Calculated properties

When VTaO4 in P21/c is calculated with DFT-HSE06, the min. internuclear distance is 1.964 Å.

When CaY3Zr2N6 in C2/m is calculated with DFT-r2SCAN, the min. internuclear distance is 2.201 Å.

We ran DFT-r2SCAN on Ti2RhSi2 in C2/m, monoclinic and found that its min. internuclear distance is 2.302 Å.

When Ti2WCu4Al in P21/m, monoclinic is calculated with DFT-r2SCAN, the min. internuclear distance is 2.498 Å.

We ran DFT-r2SCAN on Mn2Pd6Ag in C2/m, monoclinic (remark: not the ground state) and found that its min. internuclear distance is 2.713 Å.

We ran DFT-r2SCAN on LiPoO2Br in P21/m and found that its min. internuclear distance is 1.914 Å.

We ran DFT-HSE06 on InAl2P2As in Cm and found that its min. internuclear distance is 2.364 Å.

We ran DFT-PBEsol on SnSe3 in P21/m, monoclinic and found that its min. internuclear distance is 2.239 Å.